DFT results

A15 Mo3Ir, gold-on-iridium substitution (AuIr), substituted fraction x = 1/8
functional: DFT-LDA
remark: doubtful: it includes the strain energy of another functional's geometry
substitution energy: 1.1 eV

ordered Hf0.6Zr0.4N [Immm], neutral zirconium on the hafnium site (ZrHf) (site 2 of 2), 30-atom supercell, referenced to the pure elements
functional: PET-OMAD-S (machine-learned potential)
formation energy: -0.1 eV

MgO [Fm-3m], (001) surface, 8.5 Å film
functional: PBE+D4
remark: doubtful: it includes the strain energy of another functional's geometry
surface energy: 1.1 J/m^2
experimental value: surface energy 1.15 J/m² ((001) face, extrapolated to 0 K)

InBP2 [R3m]
functional: MACE-MPA-0 (machine-learned potential)
V/N: 18 Å3/atom